Computed values

Task: estimate the transition-state theory on r2SCAN+rVV10 result for the reaction O-H* + Ru(EtCp)2 → O-Ru(EtCp)* + EtCpH (Ru(EtCp)2 = bis(ethylcyclopentadienyl)ruthenium) at a full inhibitor layer of acetylacetone (enol) (bound by Hacac + OH* → C5H7O2* + H2O; 2.0 per nm²), less one molecule per cell, on amorphous TiO2 surface with an OH density of 4.1 nm⁻² (at a gas pressure of 10 Pa, in a 1.46 nm² simulation cell) (remark: not checked against measurements; one patch of a glass that a learned potential made; with estimated vibrations).
Answer: log10[k_des(product) (s⁻¹)] at 250 °C 9.6 and log10 of the probability of reaction per gas-surface collision at 250 °C -20.5

Q: What does transition-state theory on r2SCAN+rVV10 give for the reaction C4H12NOSi* + H* → C4H13NOSi at a full inhibitor layer of bis(dimethylamino)dimethylsilane (bound by SiMe2(NMe2)2 + H* → SiC4H12N* + C2H7N; 3.1 per nm²) on amorphous Ta2O5 with 4.7 OH per nm² (1.27 nm² cell) (remark: this method missed its lab check on layers' densities and losses; one patch of a glass that a learned potential made; the slab has a lower form)?
A: The log10[k_des(product) (s⁻¹)] at 250 °C is 4.6.

Task: estimate the transition-state theory on r2SCAN+rVV10 result for the reaction Ru(EtCp)2 → C14H17Ru* + H* (by C-H scission, and then H2O leaves to the gas; Ru(EtCp)2 = bis(ethylcyclopentadienyl)ruthenium) at a full inhibitor layer of acetic acid (bound by AcOH + OH* → C2H3O2* + H2O; 5.7 per nm²), less one molecule per cell, on wurtzite-type CoO(0001) surface with a bridging OH coverage of 5.7 nm⁻² (model of the native oxide of Co) (at a gas pressure of 10 Pa, in a 1.40 nm² simulation cell) (remark: not checked against measurements; with estimated vibrations).
Answer: log10[k_des(product) (s⁻¹)] at 250 °C 5.4 and log10 of the probability of reaction per gas-surface collision at 250 °C -19.5

Task: estimate the transition-state theory on r2SCAN+rVV10 result for the reaction Ru(EtCp)2 → C14H17Ru* + H* (by C-H scission, and then H2O leaves to the gas; Ru(EtCp)2 = bis(ethylcyclopentadienyl)ruthenium) at a full inhibitor layer of acetic acid (bound by AcOH + OH* → C2H3O2* + H2O; 5.6 per nm²), less one molecule per cell, on Cu native-oxide surrogate, Cu2O(100) with 5.6 bridging OH per square nanometer (at a gas pressure of 10 Pa, in a 1.43 nm² simulation cell) (remark: not checked against measurements; with estimated vibrations).
Answer: log10[k_des(product) (s⁻¹)] at 250 °C 8.5 and log10 of the probability of reaction per gas-surface collision at 250 °C -13.4